r2SCAN meta-GGA predicts that hafnium substituting for aluminum neighboring zirconium substituting for aluminum (HfAl–ZrAl) in alpha-Al2O3 (#167) (in the q = 0 charge state) (remark: such values missed their lab check) has an initial-state O 1s binding-energy shift from the perfect crystal (mean over 3 atoms 1.7 Å from the defect's centre) of -0.03 eV, an initial-state O 1s binding-energy shift from the perfect crystal (mean over 3 atoms 2.9 Å from the defect's centre, the lower in value of 2 sorts there) of -0.13 eV, an initial-state O 1s binding-energy shift from the perfect crystal (mean over 3 atoms 2.9 Å from the defect's centre, the higher in value of 2 sorts there) of 0.00 eV, an initial-state O 1s binding-energy shift from the perfect crystal (mean over 2 atoms 4.6 Å from the defect's centre) of 0.07 eV and an initial-state O 1s binding-energy shift from the perfect crystal (mean over 3 atoms 5.9 Å from the defect's centre) of 0.08 eV. r2SCAN+rVV10//rev-vdW-DF2 gives the reaction SiH2I2* → SiH2I* + I* on Si-terminated NiSi2(111) precovered with 1.7 PF3 per nm² (surface cell area 1.15 nm²) (remark: the same calculation in rev-vdW-DF2 missed its lab check on clean surfaces' barriers; any barrier to entering the layer is left out; only an estimate, as no saddle converged) an energy of the transition state relative to the gas-phase reactant of -0.37 eV. HSE06 on r2SCAN geometries gives a Ga atom (neighbours O at 1.84, 1.86, 1.88 and 1.89 Å; nearest metal Ga at 3.14 Å; 4.95 Å from the defect) at an O vacancy with one H 3.0 Å away (charge 0; as a hydroxyl; the missing O was bonded to 1 In and 2 Ga; the metals nearest to the vacant site are Ga at 1.4 Å, In at 1.7 Å, Ga at 1.7 Å, Ga at 3.3 Å and Ga at 3.4 Å) in amorphous phase of In-Ga-Zn-O with 1:4:1 cation stoichiometry (remark: a learned potential made the glass; it may ionize in a larger cell) a net s spin on the atom (in its PAW sphere) of 0.011 electrons, a net p spin on the atom (in its PAW sphere) of 0.007 electrons and a net d spin on the atom (in its PAW sphere) of 0.001 electrons. G0W0@ωB97X-D3(BJ)//ωB97X-D3(BJ) gives gaseous SiPhF2 (name: difluoro(phenyl)silicon) (remark: not checked against measurements) a binding energy of occupied level 19 (counted from the highest, with levels of like energy grouped) of 17.8 eV, a binding energy of occupied level 20 (counted from the highest, with levels of like energy grouped) of 18.9 eV, a binding energy of occupied level 21 (counted from the highest, with levels of like energy grouped) of 20.1 eV, a binding energy of occupied level 22 (counted from the highest, with levels of like energy grouped) of 23.9 eV, a binding energy of occupied level 23 (counted from the highest, with levels of like energy grouped) of 26.7 eV and a binding energy of occupied level 24 (counted from the highest, with levels of like energy grouped) of 37.2 eV.